{"formula": "V2Mo2Al3", "sg": "R-3m", "xc": "r²SCAN", "interband ε2 (0.5 eV)": 27, "interband ε2 (0.75 eV)": 54, "interband ε2 (1 eV)": 45, "interband ε2 (1.25 eV)": 43, "interband ε2 (1.5 eV)": 36, "interband ε2 (2 eV)": 27}
{"formula": "tetragonal BaZnGaAl₂", "sg": "I4mm", "xc": "r²SCAN", "interband ε2 (3 eV)": 18, "interband ε2 (5 eV)": 5.7}